Computed values

Within rev-vdW-DF2, SiHCl₂* on Si-terminated Mo₃Si(110) precovered by PF₃* at 3.7 nm⁻² (1.35 nm² cell) is found to have a shortest adsorbate-to-substrate Si–Mo bond distance of 2.45 Å, a shortest Si(adsorbate)–Si(surface) bond length of 2.57 Å, a shortest adsorbate-to-substrate H–Mo bond distance of 1.78 Å, an adsorbate Cl–Si bond length of 2.12 Å and an adsorbate Si–H bond length of 1.86 Å.